Computed values

compound & case & theory & remark & result \\
\hline
a-InGaZnO4 model prepared by cooling at 3 K/ps & Ga atom (bonded to 4 O; 3.17 Å from the defect) at an O vacancy holding two H (charge +2; as one H on metal and a hydroxyl; the missing O was bonded to 2 In and 1 Zn; nearest metals In at 2.1 Å, Zn at 2.1 Å, In at 2.2 Å, Ga at 2.9 Å and Zn at 3.4 Å) & DFT-r2SCAN & not checked against measurements; a learned potential made the glass; without the cell's charged background, about 0.2 eV higher per unit of positive charge; with the core hole its sign may differ & initial-state Ga 1s binding-energy shift (relative to its element's mean in the defect-free film) 0.08 eV; initial-state Ga 1s binding-energy shift (relative to the same atom without the defect) 0.08 eV \\
am-Ga2O3 & Ga atom (neighbours O at 1.88, 1.88, 1.89, 1.94 and 2.20 Å; nearest metal Ga at 3.05 Å; 3.13 Å from the defect) at interstitial H (charge +1; as a hydroxyl; nearest metals Ga at 2.3 Å, Ga at 2.4 Å, Ga at 2.5 Å, Ga at 2.7 Å and Ga at 3.1 Å) & DFT-r2SCAN & not checked against measurements; a learned potential made the glass; without the cell's charged background, about 0.2 eV higher per unit of positive charge; with the core hole its sign may differ & initial-state Ga 1s binding-energy shift (relative to its element's mean in the defect-free film) 0.09 eV; initial-state Ga 1s binding-energy shift (relative to the same atom without the defect) 0.30 eV \\
amorphous In-Ga-Zn oxide (In:Ga:Zn = 1:2:1) & Ga atom (neighbours O at 1.79, 1.87, 1.89 and 2.01 Å; nearest metal Zn at 2.77 Å; 2.5 Å from the defect) at an O vacancy (charge +2; the missing O was bonded to 3 Ga; nearest metals Ga at 2.5 Å, Ga at 2.7 Å, Ga at 3.3 Å, Zn at 3.3 Å and Zn at 3.4 Å) & DFT-r2SCAN & not checked against measurements; a learned potential made the glass; includes a lasting rearrangement of the glass; without the cell's charged background, about 0.2 eV higher per unit of positive charge; with the core hole its sign may differ & initial-state Ga 1s binding-energy shift (relative to its element's mean in the defect-free film) 1.01 eV; initial-state Ga 1s binding-energy shift (relative to the same atom without the defect) 0.70 eV \\
amorphous multicomponent oxide with In, Ga and Zn cations in a mole ratio of 1:4:1 & Ga atom (bonded to 4 O; 3.84 Å from the defect) at an O vacancy (charge 0; the missing O was bonded to 1 In and 2 Ga; nearest metals Ga at 1.6 Å, Ga at 1.7 Å, In at 2.0 Å, Ga at 3.0 Å and Ga at 3.3 Å) & DFT-r2SCAN & not checked against measurements; a learned potential made the glass; with the core hole its sign may differ & initial-state Ga 1s binding-energy shift (relative to its element's mean in the defect-free film) 0.00 eV; initial-state Ga 1s binding-energy shift (relative to the same atom without the defect) -0.02 eV \\
amorphous multicomponent oxide with In, Ga and Zn cations in a mole ratio of 2:1:2 & Ga atom (neighbours O at 1.89, 1.90, 1.93 and 1.96 Å; H at 1.74 Å; nearest metal Zn at 2.78 Å; 1.74 Å from the defect) at interstitial H (charge -1; as H on metal; nearest metals Ga at 1.7 Å, Ga at 1.8 Å, In at 2.7 Å, Zn at 3.0 Å and Ga at 3.3 Å) & DFT-r2SCAN & not checked against measurements; a learned potential made the glass; usually not the lowest form at this charge; without the cell's charged background, about 0.2 eV higher per unit of positive charge; with the core hole its sign may differ & initial-state Ga 1s binding-energy shift (relative to its element's mean in the defect-free film) 0.12 eV; initial-state Ga 1s binding-energy shift (relative to the same atom without the defect) -0.15 eV \\
amorphous multicomponent oxide with In, Ga and Zn cations in a mole ratio of 1:3:6 & Ga atom (neighbours O at 1.83, 1.91, 1.93, 1.99 and 2.08 Å; nearest metal Zn at 2.74 Å), defect-free, melt-quenched sample 4 & DFT-r2SCAN & not checked against measurements; a learned potential made the glass & initial-state Ga 1s binding-energy shift (relative to its element's mean in the defect-free film) 0.01 eV \\
amorphous multicomponent oxide with In, Ga and Zn cations in a mole ratio of 2:1:1 & Ga atom (bonded to 4 O; 3.07 Å from the defect) at interstitial H (charge -1; as a hydroxyl; nearest metals Ga at 2.5 Å, Ga at 2.6 Å, In at 2.8 Å, Ga at 3.1 Å and Ga at 3.1 Å) & DFT-r2SCAN & not checked against measurements; a learned potential made the glass; it may ionize in a larger cell; metals trap two of the electrons, and in HSE06 such forms are almost never as stable as charge +1; includes a lasting rearrangement of the glass; without the cell's charged background, about 0.2 eV higher per unit of positive charge; with the core hole its sign may differ & initial-state Ga 1s binding-energy shift (relative to its element's mean in the defect-free film) -0.17 eV; initial-state Ga 1s binding-energy shift (relative to the same atom without the defect) -0.05 eV \\
amorphous In-Ga-Zn oxide (In:Ga:Zn = 3:2:1) & Ga atom (bonded to 5 O; 3.46 Å from the defect) at an O vacancy holding one H (charge -1; as H on metal; the missing O was bonded to 2 In and 2 Ga; nearest metals In at 2.0 Å, In at 2.3 Å, Ga at 2.3 Å, Ga at 2.3 Å and In at 2.9 Å) & DFT-r2SCAN & not checked against measurements; a learned potential made the glass; it may ionize in a larger cell; metals trap two of the electrons, and in HSE06 such forms are almost never as stable as charge +1; without the cell's charged background, about 0.2 eV higher per unit of positive charge; with the core hole its sign may differ & initial-state Ga 1s binding-energy shift (relative to its element's mean in the defect-free film) -0.25 eV; initial-state Ga 1s binding-energy shift (relative to the same atom without the defect) -0.07 eV \\
amorphous ternary oxide containing indium and gallium in a mole ratio of 1 to 2 & Ga atom (bonded to 6 O; 3.91 Å from the defect) at interstitial H (charge -1; as H on metal; nearest metals In at 1.8 Å, Ga at 1.9 Å, Ga at 3.2 Å, In at 3.3 Å and Ga at 3.7 Å) & DFT-r2SCAN & not checked against measurements; a learned potential made the glass; usually not the lowest form at this charge; without the cell's charged background, about 0.2 eV higher per unit of positive charge; with the core hole its sign may differ & initial-state Ga 1s binding-energy shift (relative to its element's mean in the defect-free film) -0.34 eV; initial-state Ga 1s binding-energy shift (relative to the same atom without the defect) 0.07 eV \\
amorphous multicomponent oxide with In, Ga and Zn cations in a mole ratio of 1:3:2 & Ga atom (bonded to 4 O; 2.67 Å from the defect) at an O vacancy holding two H (charge +2; as one H on metal and a hydroxyl; the missing O was bonded to 2 In and 1 Ga; nearest metals Ga at 1.9 Å, In at 2.1 Å, In at 2.2 Å, Ga at 3.2 Å and Ga at 3.2 Å) & DFT-r2SCAN & not checked against measurements; a learned potential made the glass; without the cell's charged background, about 0.2 eV higher per unit of positive charge; with the core hole its sign may differ & initial-state Ga 1s binding-energy shift (relative to its element's mean in the defect-free film) 0.21 eV; initial-state Ga 1s binding-energy shift (relative to the same atom without the defect) 0.20 eV \\
amorphous ternary oxide containing indium and gallium in a mole ratio of 1 to 1 & Ga atom (bonded to 3 O and 1 H; to 4 O without the defect; 1.72 Å from the defect) at an O vacancy holding two H (charge +2; as one H on metal and a hydroxyl; the missing O was bonded to 1 In and 2 Ga; nearest metals Ga at 1.8 Å, Ga at 1.9 Å, In at 2.4 Å, Ga at 3.4 Å and In at 3.8 Å) & DFT-r2SCAN & not checked against measurements; a learned potential made the glass; without the cell's charged background, about 0.2 eV higher per unit of positive charge; with the core hole its sign may differ & initial-state Ga 1s binding-energy shift (relative to its element's mean in the defect-free film) 1.07 eV; initial-state Ga 1s binding-energy shift (relative to the same atom without the defect) 0.83 eV \\
amorphous ternary oxide containing gallium and zinc in a mole ratio of 1 to 2 & Ga atom (bonded to 4 O; 3.53 Å from the defect) at an O vacancy holding one H (charge +1; as H on metal; the missing O was bonded to 2 Ga and 1 Zn; nearest metals Ga at 1.7 Å, Zn at 2.9 Å, Ga at 3.0 Å, Zn at 3.4 Å and Zn at 3.4 Å) & DFT-r2SCAN & not checked against measurements; a learned potential made the glass; without the cell's charged background, about 0.2 eV higher per unit of positive charge; with the core hole its sign may differ & initial-state Ga 1s binding-energy shift (relative to its element's mean in the defect-free film) -0.01 eV; initial-state Ga 1s binding-energy shift (relative to the same atom without the defect) -0.27 eV \\
amorphous In-Ga-Zn oxide (In:Ga:Zn = 3:1:2) & Ga atom (neighbours O at 1.83, 1.83, 1.88 and 1.90 Å; nearest metal In at 3.01 Å), defect-free, quenched sample 7 & DFT-r2SCAN & not checked against measurements; a learned potential made the glass & initial-state Ga 1s binding-energy shift (relative to its element's mean in the defect-free film) 0.01 eV \\
amorphous ternary oxide containing gallium and zinc in a mole ratio of 1 to 1 & Ga atom (bonded to 4 O; 2.36 Å from the defect) at an O vacancy (charge +2; the missing O was bonded to 2 Ga and 2 Zn; nearest metals Ga at 1.8 Å, Ga at 2.4 Å, Zn at 2.5 Å, Zn at 2.8 Å and Zn at 2.8 Å) & DFT-r2SCAN & not checked against measurements; a learned potential made the glass; includes a lasting rearrangement of the glass; without the cell's charged background, about 0.2 eV higher per unit of positive charge; with the core hole its sign may differ & initial-state Ga 1s binding-energy shift (relative to its element's mean in the defect-free film) 0.48 eV; initial-state Ga 1s binding-energy shift (relative to the same atom without the defect) 0.41 eV \\
amorphous In-Ga-Zn oxide (In:Ga:Zn = 4:2:3) & Ga atom (bonded to 4 O; 3.99 Å from the defect) at an O vacancy holding one H (charge +1; as H on metal; the missing O was bonded to 3 In; nearest metals In at 2.0 Å, In at 2.2 Å, In at 2.2 Å, Ga at 3.0 Å and Zn at 3.1 Å) & DFT-r2SCAN & not checked against measurements; a learned potential made the glass; without the cell's charged background, about 0.2 eV higher per unit of positive charge; with the core hole its sign may differ & initial-state Ga 1s binding-energy shift (relative to its element's mean in the defect-free film) 0.34 eV; initial-state Ga 1s binding-energy shift (relative to the same atom without the defect) 0.24 eV \\